Within r2SCAN+rVV10, TbCoO3 [Pnma] is found to have a bulk modulus K of 228 GPa.